First-principles data

LaF3(0001) surface, ligand transfer F* + Al(CH3)3 → CH3* + AlF(CH3)2, which hands CH3 to a top La atom (originally bonded to 9 F; already with 2 CH3 in place of as many F), 1.33 nm² cell
functional: r2SCAN+rVV10
Bader charge of the reacting F atom at the transition state: -0.89 e
Bader charge of the reacting Al atom at the transition state: 2.42 e
Bader charge of the reacting C atom at the transition state: -0.44 e